First-principles data

Task: estimate the rev-vdW-DF2 result for the carbon-depositing step CH2C* → CH2* + C* on silicon-terminated NiSi2(111) (remark: not checked against measurements).
Answer: ΔEr (each adsorbed species calculated separately) 1.46 eV

Q: What does binary-encounter-Bethe (BEB) theory on Hartree-Fock orbitals with an ωB97M-V threshold give for gaseous SO2F2 (name: sulfuryl fluoride) (remark: not checked against measurements)?
A: The σ_ion (total, electron impact, 15 eV) is 0.0634 Å², the σ_ion (total, electron impact, 20 eV) is 0.581 Å², the σ_ion (total, electron impact, 30 eV) is 2.35 Å², the σ_ion (total, electron impact, 50 eV) is 4.60 Å², the σ_ion (total, electron impact, 70 eV) is 5.63 Å² and the σ_ion (total, electron impact, 100 eV) is 6.14 Å².

Q: What does DFT-r2SCAN give for the Σ35 (513)[11-2] symmetric tilt grain boundary in fcc Au (remark: not checked against measurements)?
A: The work of separation relative to the crystal's relaxed free surfaces is 1.78 J/m² and the work of separation of the perfect crystal along the grain boundary planes is 2.18 J/m².

Q: What does CCSD(T)//ωB97X-D3(BJ) give for the splitting of AgO(g) into atomic silver and atomic oxygen (remark: not checked against measurements)?
A: The bond dissociation energy D_0 is 1.93 eV.

Q: What does RPBE on r²SCAN+rVV10 geometries give for Rh adatom on a free-standing 1H-MoTe2 monolayer with a V_Te2 column vacancy (top and bottom Te of the same column missing) (remark: not checked against measurements; leaving the opening costs more)?
A: The through-sheet diffusion barrier from the deepest site is 0.42 eV.

Task: estimate the r²SCAN+rVV10 result for one H2O molecule in amorphous HfSiO4 (at one cell's bottleneck, in a ring of 2 Hf, 5 Si and 7 O atoms, centred 1.82 Å from the nearest atom of the undisturbed glass, closest contact H to O 1.77 Å) (remark: a learned potential made the glass; for the intact gas, which may also react with the glass).
Answer: hop length d over the migration barrier 2.3 Å, maximum net displacement of a glass atom in the jump over the barrier 0.6 Å, saddle-point energy of that single hop relative to its higher-energy endpoint (lower-precision settings) 0.08 eV and single-jump Ea from the more stable side (coarser settings) 1.23 eV

Task: estimate the DFT-r2SCAN result for diffusion of the F_O-V_O complex in hexagonal lanthanum oxide in P-3m1 (path: the lowest for long-range travel within one plane, charge +3) (remark: the pair may not be bound; a rival form or path lies close; not checked against measurements).
Answer: lowest principal component of the activation elastic dipole tensor, transition state minus the orientation average of the ground state (positive if the crystal expands) 0.9 eV, ΔP2 (ΔP1 ≤ ΔP2 ≤ ΔP3), principal values of the saddle-point elastic dipole minus the orientation-averaged ground-state dipole, positive = expansive 4.1 eV and largest principal value of the saddle-point elastic dipole tensor relative to the orientationally averaged ground-state dipole tensor (positive for lattice expansion) 5.9 eV

Q: What does DFT (LDA) give for polar orthorhombic (Pca21) ZrO2 with Mg on 3.12% of the cation sites and compensating vacancies on 1.56% of the O sites (clamped to the polar phase's (111) plane at 0% biaxial strain, in its own lowest orientation, one quasi-random Zr31MgO63 cell) (remark: not checked against measurements)?
A: The energy referenced to the polar Pca21 film is 0.0 meV per formula unit.

Task: estimate the r²SCAN+rVV10//rev-vdW-DF2 result for the reaction Ti(N(CH3)2)2Cl2* + SiI3* → Ti(N(CH3)2)2Cl* + SiClI3* on Si-terminated C54-TiSi2(111) (remark: the same calculation in rev-vdW-DF2 missed its lab check; a lower path, on which other bonds change too, may exist; further bonds break past the saddle).
Answer: activation barrier with respect to the separately adsorbed reactants 1.73 eV

Task: estimate the DFT (LDA) result for AlN (wurtzite), Gd content 33.3% of cation sites ((0001) film at +3% biaxial strain, one quasi-random Al32Gd16N48 cell, lowest unconstrained path found for polarization reversal in 48 formula units) (remark: not checked against measurements).
Answer: ferroelectric switching barrier 36.9 meV per formula unit

Task: estimate the RPBE//rev-vdW-DF2 result for the reaction AlCpI2* → AlCpI* + I* on Al/Ir-terminated IrAl(110) (remark: no saddle was found on the path).
Answer: ΔE_max of the proposed path vs. adsorbed reactant 0.47 eV and highest energy on the proposed pathway, relative to the vapor-phase reactant -1.21 eV

Task: estimate the r²SCAN with spin–orbit coupling result for Rh2Si in Pnma (r2SCAN structure, axes b < a < c).
Answer: G/A (ballistic) across (001) 0.541 ×10¹⁵ S/m², G/A (ballistic) across (100) 0.475 ×10¹⁵ S/m², G/A (ballistic) across (010) 0.464 ×10¹⁵ S/m², G/A (ballistic) across (110) 0.470 ×10¹⁵ S/m², G/A (ballistic) across (101) 0.508 ×10¹⁵ S/m² and G/A (ballistic) across (011) 0.500 ×10¹⁵ S/m²

Q: What does binary-encounter-Bethe (BEB) theory on Hartree-Fock orbitals with an ωB97M-V threshold give for gaseous AsH(NH2) (name: amidohydridoarsenic) (remark: not checked against measurements)?
A: The peak electron-impact total ionization cross section (TICS) is 7.08 Å² and the electron ionization (EI) cross-section peak energy is 64 eV.

Q: What does DFT-r2SCAN give for C on Si's site next to interstitial H in diamond cubic Si in Fd-3m (charge +1, C3v symmetry, local vibrational mode: the highest of 4, mainly a stretch of C-H) (remark: the neighbours' giving way would lower it by roughly 1%)?
A: The single-mode anharmonic fundamental ν01 is 2422 1/cm, the first-overtone band position including anharmonicity is 4579 1/cm, the anharmonically corrected fundamental band position after H-to-D exchange is 1827 1/cm, the anharmonicity-corrected H/D isotopic wavenumber ratio is 1.325 and the (ν_anh − ν_harm)/ν_harm is -8.9 %.

Q: What does RPBE ΔSCF on r²SCAN+rVV10 geometries give for a surface Ru atom (bonded to 6 Al and 4 Ru, and to Cl of the adsorbate; level with the adsorbate-free surface's top heavy atom; one of 2 alike) beside reacted SOCl2 (split into OS (on Al and Ru) and 2 × Cl (on Al and Ru)) on clean (110)-oriented RuAl surface (coverage 1.00 per nm²) (remark: its lab check passed, but had no case like this; its calibration, in a metal, may not carry over; other products may be lower)?
A: The ruthenium 3d5/2 electron binding energy below the Fermi level after calibration against a single experimental peak is 278.68 eV.

Q: What does one-shot HSE06 on r²SCAN+rVV10 orbitals and geometries give for an unsupported (011) nanosheet comprising 3 cationic layers of antipolar Pbca-ZrO2 (indexed on a 10.1 × 5.3 × 5.1 Å cell, bare) (remark: not checked against measurements; the film left that phase as it relaxed, and what it became depends on the search)?
A: The surface excess energy per unit area relative to the parent crystal, averaged over both sides is 1.299 J/m² and the relative energy with the bulk monoclinic (P21/c) phase set to zero is 1050.4 meV per cation.

Task: estimate the scalar-relativistic r²SCAN result for a pair of neutral Sc and Te atoms in vacuum (lowest electronic state found).
Answer: energy of the next electron configuration found above the lowest at 0.3 Å separation 0.23 eV, energy of the next electron configuration found above the lowest at 0.5 Å separation 0.73 eV, energy of the next electron configuration found above the lowest at 0.8 Å separation 0.35 eV, energy of the next electron configuration found above the lowest at 1.1 Å separation 0.19 eV, energy of the next electron configuration found above the lowest at 1.2 Å separation 0.95 eV and energy of the next electron configuration found above the lowest at 1.3 Å separation 0.51 eV

Q: What does r²SCAN with semicore states give for an O atom (bonded to 2 In and 1 Ga at 1.86 to 2.10 Å) in amorphous In-Ga-Zn oxide (In:Ga:Zn = 2:2:1) (defect-free, quenched sample 6) (remark: such values missed their lab check; a learned potential made the glass)?
A: The ¹⁷O quadrupole coupling constant (C_Q) is 4.87 MHz.

Task: estimate the optB88-vdW//r²SCAN+rVV10 result for the reaction C2H5S* → C2H5* + S* at a full inhibitor layer of ethanethiol (bound by EtSH → C2H5S* + ½ H2; 6.3 per nm²) on clean (0001) surface of ruthenium (1.57 nm² cell) (remark: r2SCAN+rVV10 missed its lab check on layers' densities and losses; the products may lie far above their lowest places).
Answer: energy of reaction to the adsorbed products 0.02 eV

Task: estimate the ωB97M-V//ωB97X-D3(BJ) result for the gas-phase dissociation SiEt(OMe) → Si(OMe) + C2H5 (remark: not checked against measurements).
Answer: bond dissociation energy D_0 3.01 eV

Task: estimate the DFT (LDA) result for a bilayer of H-MoSTe (Te-Mo-S from the bottom) on MoSe2 sliding from AbA BaB to AbA CbC stacking (sites lettered from the bottom, anions in capitals, strained to a common lattice) (remark: not checked against measurements).
Answer: lattice const. 3.268 Å, change in the electrostatic potential step (top vacuum minus bottom vacuum) 19.2 mV, reversible 2D polarisation P⊥ (half the absolute change in perpendicular dipole moment per unit area) 0.085 pC/m, sliding energy barrier from AbA BaB stacking 53.12 meV per unit cell, areal energy barrier for lateral sliding out of the AbA BaB stacking order 5.745 meV/Å² and energy barrier for sliding out of the AbA CbC configuration 0.51 meV per unit cell

Task: estimate the PBEsol ΔSCF on r²SCAN+rVV10 geometries result for a C atom (in C2H4O2; bonded to 3 H and C) of reacted acetic acid (turned into C3H7O2 (with CH3 from the slab, on Si)) on amorphous SiO2 with 2.1 OSiMe3 and 2.1 OH per nm² (coverage 0.69 per nm²) (remark: not checked against measurements; one small patch, and a learned potential made the glass; the surface is metastable, as it has a lower form; other products may be lower).
Answer: C 1s XPS chemical shift referenced to the C atom bonded to C and 3 H in the free AcOH molecule -1.90 eV

Task: estimate the HISS result for an O vacancy with added S near the interface of amorphous HfO2 on amorphous InGaZn4O7 (0.6 Å into the amorphous InGaZn4O7 from interface 1) (remark: one site in one model; a nearby site is lower; a lower state of another sort isn't counted; includes a wider rearrangement of the stack; a lower structure may be missing; not checked against measurements).
Answer: passivation reaction energy (negative if exothermic) exchanging atoms with orthorhombic S8 (Fermi level at mid-gap of amorphous InGaZn4O7) -1.80 eV and reaction energy of defect + H2S → passivated defect + H2 (negative if exothermic), Fermi level at mid-gap of amorphous InGaZn4O7 -1.31 eV

Task: estimate the transition-state theory on rev-vdW-DF2//r²SCAN+rVV10 result for Mo(C6H6)2 adsorbed on a full inhibitor layer of acetic acid (bound by AcOH + NH2* → C2H3O2* + NH3; 4.3 per nm²) on amorphous Si3N4 film surface with NH2 and NH site densities of 4.3 and 4.3 nm⁻², respectively (1.16 nm² cell) (remark: not checked against measurements; a structure isn't fully relaxed; one patch of a glass that a learned potential made; the slab has a lower form; with estimated vibrations).
Answer: Arrhenius parameter Ea of molecular desorption at 250 °C 0.52 eV, base-10 logarithm of the rate constant for desorption of the intact molecule in s⁻¹ at 150 °C 10.2, base-10 logarithm of the rate constant for desorption of the intact molecule in s⁻¹ at 250 °C 11.4 and base-10 logarithm of the rate constant for desorption of the intact molecule in s⁻¹ at 350 °C 12.2

Q: What does r²SCAN-D4//ωB97X-D3(BJ) give for the gas-phase ion-pair formation e⁻ + RuCp → Ru⁺ + Cp⁻ + e⁻ (remark: not checked against measurements; an atom's spin-orbit lowering may be too small)?
A: The thermochemical threshold at 0 K is 8.94 eV.

Task: estimate the RPBE ΔSCF on r²SCAN+rVV10 geometries result for a Cl atom (in Cl3Hf; bonded to Hf, and to Ir of the surface) of the adsorbed product of the step HfCl4 → HfCl3* + Cl* on pristine iridium (111) substrate (coverage 0.98 per nm²) (remark: not checked against measurements; the product may have lower forms).
Answer: Cl 2p3/2 BE shift (after adding the work function of the surface without adsorbates, reference: Cl attached to Hf in HfCl4 vapor) -1.94 eV

Task: estimate the ωB97M-V//ωB97X-D3(BJ) result for gaseous TiCpBr2 (name: dibromo(cyclopentadienyl)titanium) (remark: not checked against measurements).
Answer: vertical IP 7.96 eV, adiabatic ionization energy 7.85 eV, EA_v 1.41 eV, adiabatic electron affinity EA_ad 1.78 eV and anion vertical detachment energy 2.01 eV

Q: What does HSE06 on r²SCAN+rVV10 geometries give for a free-standing (110) slab of tetragonal (P42/nmc) HfO2 with 6 cation layers (indexed on a 3.6 × 3.6 × 5.2 Å cell, with 1 H2O taken up on each face per 26 Å² cell) (remark: not checked against measurements; it may have no barrier to the lower form; sensitive to the arrangement of H; only metastable)?
A: The absolute electrostatic potential energy difference between the vacuum regions on either side of the slab is 0.04 eV.

Q: What does r²SCAN+rVV10 on rescaled r²SCAN geometries give for argon trapped by the copper vacancy in copper dialuminide in I4/mcm (Ar next to 11 Al and 3 Cu, one Al atom moved from its own site to a site of Cu, including the vacancy's formation, Ar taken from Ar gas, removed Cu referred to the pure element) (remark: not checked against measurements)?
A: The solution energy without ZPE correction is 5.56 eV and the solution energy with zero-point vibrational energy (ZPVE) evaluated at the r2SCAN level is 5.60 eV.

Task: estimate the HSE06 on r²SCAN geometries result for a Zn atom (bonded to 4 O; 3.55 Å from the defect) at an O vacancy (charge 0; the missing O was bonded to 3 In and 1 Zn; nearest metals Zn at 1.6 Å, In at 2.0 Å, In at 2.3 Å, In at 2.5 Å and Zn at 3.0 Å) in InGaZnO4 in the amorphous phase (remark: such values missed their lab check; a learned potential made the glass).
Answer: ⁶⁷Zn quadrupole coupling constant (C_Q) -13.4 MHz

Q: What does DFT-HSE06 give for O-site As (AsO) in ferroelectric lithium tantalate in R3c (remark: the host's gap is unsure; not checked against measurements)?
A: The transition level (+/3+) above Ev is 3.92 eV, the transition level (+/3+) below Ec is 1.56 eV, the transition level (−/+) above Ev is 4.05 eV and the transition level (−/+) below Ec is 1.44 eV.

Q: What does HISS give for N on O's site in amorphous In-Ga-Zn oxide (In:Ga:Zn = 4:2:3) (at an O site originally bonded to Zn at 2.08 Å, In at 2.11 Å, In at 2.18 Å, In at 2.21 Å) (remark: a learned potential made the glass; not checked against measurements, and a related check on crystals missed; one site in one model)?
A: The transition level (−/+) below Ec is 1.17 eV and the transition level (−/+) above Ev is 1.85 eV.